Calculated properties

* gaseous GaMe2(iPr), name: isopropyldimethylgallium: B2GP-PLYP-D3(BJ)//ωB97X-D3(BJ) (remark: not checked against measurements) adiabatic ionization energy 7.69 eV
* gaseous PCl2(NHtBu), name: (tert-butylamino)dichlorophosphine: PBE0-D3(BJ)//ωB97X-D3(BJ) (remark: not checked against measurements; the ion is at best metastable) adiabatic ionization energy 8.40 eV
* gaseous GeCl3(NHtBu), name: (tert-butylamino)trichlorogermane: B2GP-PLYP-D3(BJ)//ωB97X-D3(BJ) (remark: not checked against measurements; the ion is at best metastable) adiabatic ionization energy 8.79 eV
* gaseous CHFBr2, name: dibromofluoromethane: r²SCAN-D4//ωB97X-D3(BJ) (remark: not checked against measurements) adiabatic ionization energy (rearranged cation) 10.09 eV, EA_ad (anion is a loosely bound fragment complex) 1.21 eV, VDE (fragmented anion, loosely held together) 3.52 eV
* gaseous Y(vinyl)2, name: divinylyttrium: ωB97M-V//ωB97X-D3(BJ) (remark: not checked against measurements) adiabatic ionization energy 5.26 eV
* gaseous AsCl2Br, name: bromodichloroarsine: B2GP-PLYP-D3(BJ)//ωB97X-D3(BJ) (remark: not checked against measurements) adiabatic ionization energy 10.09 eV, vertical EA 0.32 eV, adiabatic electron affinity (AEA) 1.88 eV, vertical electron detachment energy of the anion 3.80 eV
* gaseous La(SH), name: (sulfanyl)lanthanum: r²SCAN-D4//ωB97X-D3(BJ) (remark: not checked against measurements) adiabatic ionization energy 5.64 eV, vertical EA 0.80 eV, adiabatic electron affinity (AEA) 0.82 eV, vertical electron detachment energy of the anion 0.87 eV
* gaseous CoCl(NH2), name: amidochlorocobalt: r²SCAN-D4//ωB97X-D3(BJ) (remark: not checked against measurements; an electronic state is unsure; a ground state's spin is unsure) adiabatic ionization energy 8.91 eV
* gaseous Ru(EtCp), name: (ethylcyclopentadienyl)ruthenium: CCSD(T)//ωB97X-D3(BJ) (remark: not checked against measurements) adiabatic ionization energy 5.46 eV, vertical EA 0.61 eV
* gaseous BMeCl, name: chloro(methyl)boron: PBE0-D3(BJ)//ωB97X-D3(BJ) adiabatic ionization energy 6.75 eV
* gaseous Ni(CO)2(SMe2), name: dicarbonyl(dimethyl sulfide)nickel: B2GP-PLYP-D3(BJ)//ωB97X-D3(BJ) (remark: not checked against measurements; the double hybrid and the other functionals disagree) adiabatic ionization energy 8.49 eV
* gaseous BCl3(PH3), name: trichloro(phosphine)boron: CCSD(T)//ωB97X-D3(BJ) (remark: not checked against measurements; DFT may falsely share the charge between the ion's pieces) adiabatic ionization energy (AIE) with the cation as a loose complex of fragments 9.55 eV